PBE gives the (101) facet of calcium iron phosphide (CaFe2P2) [I4/mmm, No. 139] (t_film = 3.6 Å) (remark: doubtful) an average nearest-neighbor distance of 2.308 Å, a separation of the film's two opposite outermost atomic planes of 2.579 Å and a minimum interatomic distance of 2.147 Å.